Simulation summary

Pb2ZrTiO6 (space group Pmm2), -2.4% biaxial strain in the (010) plane | HSE | calculated direct gap E_g,dir 3.672 eV
3R-tantalum disulfide (space group R3m) | PBE+D3(BJ) | elastic constant C13 7.25 GPa | elastic constant C33 61.09 GPa | elastic constant C44 14.32 GPa | VRH Poisson's ratio 0.246
HgZnSe2 (space group P3m1) | LAK | calculated direct gap E_g,dir 0.598 eV
ordered CdS0.5Se0.5 (space group P4/mmm), initialized in orthorhombic Pmm2 | GGA-PBEsol | total energy with respect to the P4/mmm structure 0.00 meV/atom